[rev-vdW-DF2] monoclinic titanium tin sulfide TiSnS4 (C2/m, No. 12), free-standing 2D crystal, layer count 1 (remark: doubtful): workfunction = 6.48 eV